Simulation summary

EuCO$_{2}$Cl in C2/m by r2SCAN => energy separation between the spin-up and spin-down valence band maxima 3.37 eV, spin splitting between the conduction band edges 0.10 eV
Na$_{4}$ScPu$_{3}$S$_{8}$ in R$\bar{3}$m by r2SCAN => energy separation between the spin-up and spin-down valence band maxima 1.81 eV, spin splitting between the conduction band edges 0.55 eV
Cs3Ag2PuCl8 in C2/m by r2SCAN+U => energy separation between the spin-up and spin-down valence band maxima 0.53 eV, spin splitting between the conduction band edges 1.57 eV
K$_{2}$F$_{13}$ in P$\bar{1}$ by r2SCAN => energy separation between the spin-up and spin-down valence band maxima 0.00 eV, spin splitting between the conduction band edges 0.58 eV
CeOCl in P4/nmm by r2SCAN+U => energy separation between the spin-up and spin-down valence band maxima 2.80 eV, spin splitting between the conduction band edges 0.48 eV
CdCr2PaO8 in I-4m2 by r2SCAN+U => energy separation between the spin-up and spin-down valence band maxima 2.23 eV, spin splitting between the conduction band edges 0.86 eV
CaGe$_{2}$VO$_{7}$ in C2 by r2SCAN+U => energy separation between the spin-up and spin-down valence band maxima 1.15 eV, spin splitting between the conduction band edges 0.81 eV
AuIrF$_{6}$ in P$\bar{1}$ by r2SCAN => energy separation between the spin-up and spin-down valence band maxima 0.10 eV, spin splitting between the conduction band edges 1.87 eV
BaRu$_{2}$Xe$_{5}$F$_{22}$ in Fmmm by r2SCAN => energy separation between the spin-up and spin-down valence band maxima 0.22 eV, spin splitting between the conduction band edges 1.12 eV
C$_{10}$H$_{6}$Br$_{2}$Cl$_{2}$CuI$_{2}$N$_{2}$ in C2/c by r2SCAN+rVV10 => energy separation between the spin-up and spin-down valence band maxima 0.02 eV, spin splitting between the conduction band edges 2.11 eV
CsCr$_{5}$Se$_{8}$ in C2/m by r2SCAN => energy separation between the spin-up and spin-down valence band maxima 0.26 eV, spin splitting between the conduction band edges 0.79 eV
BaBeNpN$_{3}$ in P$\bar{1}$ by r2SCAN => energy separation between the spin-up and spin-down valence band maxima 1.01 eV, spin splitting between the conduction band edges 0.46 eV
CsBiCuF$_{6}$ in P1 by r2SCAN+U => energy separation between the spin-up and spin-down valence band maxima 0.07 eV, spin splitting between the conduction band edges 2.08 eV
MnTa2(P2O7)3 in P21/c by r2SCAN+U => energy separation between the spin-up and spin-down valence band maxima 2.26 eV, spin splitting between the conduction band edges 0.03 eV
ZrMoO$_{4}$ in I4$_{1}$/amd by r2SCAN+U => energy separation between the spin-up and spin-down valence band maxima 0.56 eV, spin splitting between the conduction band edges 0.51 eV
CrPaSe$_{4}$ in C2/c by r2SCAN => energy separation between the spin-up and spin-down valence band maxima 0.32 eV, spin splitting between the conduction band edges 0.44 eV